Computed values

formula  symmetry  case  method  electron work function [eV]
Y<sub>5</sub>Cu<sub>4</sub>Al  P4/mmm, No. 123  (110) surface plane, 4.9 Å thick  hybrid DFT (HSE06)  3.2
β-PtO<sub>2</sub>  Pnnm, No. 58  (100) surface plane, 6.7 Å thick  DFT (r2SCAN)  6.8
Fe<sub>2</sub>CoPd<sub>3</sub>  P4/mmm, No. 123  (101) surface plane, 10.3 Å thick  DFT (PBEsol)  4.5
IrAl<sub>6</sub>Si<sub>2</sub>  P-62m, No. 189  (10-10) surface plane, 5.8 Å thick  DFT (r2SCAN)  4.1